Computed values

Calculations on LaIr3 (#166) with Meep, on r²SCAN+rVV10 yield a photomask dense-line image contrast of 93.3 % and a mask's best-focus shift between two pitches of 8.5 nm. With AMSET without the carriers' screening of phonons (r²SCAN's bands fitted to HSE06's, with spin-orbit coupling), we obtain for stannite-type Ag2ZnSnS4 an n-type carrier mobility at 300 K computed with AMSET of 342 cm²/(V s), an AMSET-calculated power factor (PF) at 300 K, maximised over electron concentration of 3.4 μW/(cm K²), a Seebeck coefficient calculated with AMSET at 300 K and an electron concentration of 10¹⁹ cm⁻³ of -116 μV/K, a zT_max (n-type, 300 K, assumed κ_lat) of 0.09, an AMSET electron mobility along the second-best axis at 300 K of 361 cm²/(V s) and an electron POP scattering rate at 300 K (undoped crystal) of 23.1 per ps. With r²SCAN+rVV10, we obtain for chalcopyrite BeSnAs2 a G-modulus of 47 GPa and an E-modulus of 115 GPa. With r²SCAN, we obtain for the (104) surface of Fe3CoAl4 (P4/mmm) a work function Φ of 4.6 eV.